r2SCAN run on Al2GaCu (space group No. 63) finished: formation energy = -0.03 eV/atom
r2SCAN+U run on AlFeO3 (space group No. 148) finished: formation energy = -2.51 eV/atom
r2SCAN+rVV10 run on Cs2GeI4 (space group No. 139) finished: formation energy = -1.17 eV/atom
r2SCAN run on CuSc6P2 (space group No. 189) finished: formation energy = -0.80 eV/atom
r2SCAN run on Pt3Ni3Hf2 (space group No. 47) finished: formation energy = -0.84 eV/atom
r2SCAN run on Tl2NiC4N4 (space group No. 14) finished: formation energy = 0.21 eV/atom
r2SCAN run on Al3Ni6Si (space group No. 11) finished: formation energy = -0.54 eV/atom
r2SCAN+rVV10 run on GdNaTeS (space group No. 160) finished: formation energy = -1.79 eV/atom
r2SCAN run on RhMnCrSi (space group No. 216) finished: formation energy = -0.48 eV/atom
r2SCAN run on Ca2Cu5Au12 (space group R-3m) finished: formation energy = -0.26 eV/atom
r2SCAN run on ScCu3Cs2F12 (space group No. 12) finished: formation energy = -2.68 eV/atom
r2SCAN run on LaMgOsO6 (space group P312) finished: formation energy = -2.24 eV/atom
r2SCAN run on MoZr3 (space group No. 44) finished: formation energy = 0.01 eV/atom
r2SCAN run on InRu2Sc (space group No. 225) finished: formation energy = -0.30 eV/atom
r2SCAN run on Zn2AuMn (space group No. 119) finished: formation energy = -0.19 eV/atom
r2SCAN+rVV10 run on MgBiBa2S5 (space group No. 36) finished: formation energy = -1.53 eV/atom
r2SCAN run on Sn4GaAg3Sr2 (space group No. 115) finished: formation energy = -0.38 eV/atom
r2SCAN+rVV10 run on Bi2AcLi2Na (space group No. 164) finished: formation energy = -0.86 eV/atom
r2SCAN run on AlLi5Cl8 (space group No. 65) finished: formation energy = -1.99 eV/atom
r2SCAN+rVV10 run on Rb2GaBS4 (space group Fddd) finished: formation energy = -1.08 eV/atom
r2SCAN run on NpIr2P2 (space group P4/nmm) finished: formation energy = -0.99 eV/atom
r2SCAN run on Zn2Rh4ZrGe (space group No. 123) finished: formation energy = -0.73 eV/atom
r2SCAN run on PtGa8O8 (space group Fm-3m) finished: formation energy = -1.75 eV/atom
r2SCAN+rVV10 run on CdCuCs2Br6 (space group No. 139) finished: formation energy = -1.28 eV/atom